Calculations on the reaction Ru(Me-amd)2(CO)2* → Ru(Me-amd)(CO)2* + Me-amd* on Ru(0001) precovered with 15.7 Zn per nm² (1.59 nm² cell, Me-amd: N,N'-dimethylacetamidinate) with RPBE//rev-vdW-DF2 (remark: the clean surface was searched harder than the layer; DFT didn't follow the whole path; it binds differently on the clean surface) yield a coverage-induced shift of the transition-state energy from its clean-surface value, both relative to the gas phase of 2.66 eV.

Calculations on the reaction Rh(hfac)(CO)2* → Rh(CO)2* + hfac* on Rh(111) precovered with 11.4 Al per nm² (1.57 nm² cell, hfac: hexafluoroacetylacetonate) with rev-vdW-DF2 (remark: this method missed its lab check on clean surfaces' barriers; the layer has a lower arrangement that the search missed; the surface itself rearranges; the search may have missed a lower arrangement of the layer; it binds differently on the clean surface) yield a coverage-induced shift of the transition-state energy from its clean-surface value, both relative to the gas phase of -2.32 eV.